Simulation summary

MgHfZrPd (space group #99); PET-OMAD-S (machine-learned potential); stiffness matrix element C44: 63.24 GPa; isotropic Poisson ratio (VRH): 0.310; longitudinal sound velocity vl (polycrystalline): 3.903 km s⁻¹; transverse sound velocity vt of the polycrystalline aggregate: 2.050 km s⁻¹; Debye characteristic temperature from elastic data: 253.9 K
Ti4GaC2S (space group P-6m2), (11-20) surface, 6.2 Å film; DFT (r2SCAN); work function Φ: 3.5 eV
Sc2AlSi2(100) surface (space group #127), 13.1 Å film; DFT (r2SCAN); mean nearest-neighbour distance: 2.550 Å; film thickness (nucleus to nucleus): 11.88 Å; shortest interatomic distance d_min: 2.342 Å
MgHg2Zn2Se5(100) surface (space group #119), 8.3 Å film; MS-B86bl (remark: doubtful: it includes the strain energy of another functional's geometry); surface energy: 0.2 J m-2
Ir3Rh(100) surface (space group #139), 7.6 Å film; r2SCAN+rVV10; work function Φ: 5.6 eV
PH4Br (space group P4/nmm), sheet, 3 layers; HISS; me*: 0.72 mₑ
VSn2PtS7Te (space group #8); HSE03; calculated Eg: 0.0 eV
LuFe2Si2 (space group I4/mmm), (100) surface, 3.9 Å film; DFT (r2SCAN) (remark: doubtful); surface energy: 1.9 J m-2
IrPt3 (space group Pm-3m), Rh substituting for Ir, 1 in 8; DFT-PBEsol; substitution energy E_sub: -0.4 eV
CaPtH4(100) surface (space group #71), 7.7 Å film; DFT (r2SCAN); ionisation energy: 5.6 eV
SnGeS2Se2 (space group P21/m), sheet, 3 layers; r2SCAN+rVV10; calculated minimum direct energy gap: 0.675 eV
hafnium digermanide (HfGe2) (space group #180); r2SCAN+SOC; calculated Eg: 0.0 eV [experiment: HfGe2 (Cmcm): band gap 0 eV (a metal, no gap)]